Simulation summary

Task: estimate the HSE06 result for the (001) surface of Cu2RhSe4 [P2/m] (5.7 Å film).
Answer: work function 5.5 eV

Q: What does r2SCAN give for a (100)-oriented surface of Ga4 Sr1 Y1 [I4̄m2] (8.4 Å thin film)?
A: The work function is 3.7 eV.

Task: estimate the PBEsol result for a (001)-oriented surface of florenskyite (TiFeP) (6.7 Å thin film).
Answer: work function 3.9 eV

Task: estimate the HSE06 result for the (110) surface of AgCu9 [P4/mmm] (5.5 Å film).
Answer: work function 4.5 eV

Task: estimate the HSE06 result for a (110)-cut slab of Ti3 V1 (approx. thickness 11 Å, Hf instead of the outermost Ti).
Answer: work function 3.0 eV

Q: What does r2SCAN give for a (010)-oriented surface of Cr1 Rh5 [Cmmm] (11.2 Å thin film)?
A: The work function is 4.9 eV.

Q: What does r²SCAN+SOC give for a (001)-oriented surface of Pd5 Se2 [C2/c] (10.9 Å thin film)?
A: The work function is 5.0 eV.

Q: What does HSE06 give for a (010)-oriented surface of Al6 Pd5 [C2/m] (12.6 Å thin film)?
A: The work function is 4.7 eV.

Q: What does PBEsol give for a (100)-oriented surface of Co2 Ir3 Ru2 [C2/m] (4.3 Å thin film)?
A: The work function is 4.9 eV.

Task: estimate the HSE06 result for a (010)-oriented surface of Ni2 Pd13 [P1̄] (12.6 Å thin film).
Answer: work function 4.7 eV

Q: What does r²SCAN+rVV10 give for a freestanding sheet of Co1 S1 Se1 [P3m1] (number of layers: 1) (remark: doubtful)?
A: The work function is 5.6 eV.

Task: estimate the r2SCAN result for a (110)-oriented surface of As1 Nb1 P2 Ta2 [Amm2] (9.5 Å thin film).
Answer: work function 4.5 eV

Task: estimate the LDA result for a (001)-cut slab of As1 Ti2 (approx. thickness 14 Å, Nb instead of the outermost Ti).
Answer: work function 3.8 eV

Task: estimate the rVV10 result for a freestanding sheet of Hf1 S1 Te1 [P2/m] (thickness of 2 layers).
Answer: work function 5.1 eV

Task: estimate the HSE06 result for a (110)-oriented surface of Al1 Rh8 [I4/mmm] (11.3 Å thin film).
Answer: work function 4.9 eV

Task: estimate the PBEsol result for the (11-20) surface of LaYBiTe [R3m] (4.5 Å film).
Answer: work function 3.2 eV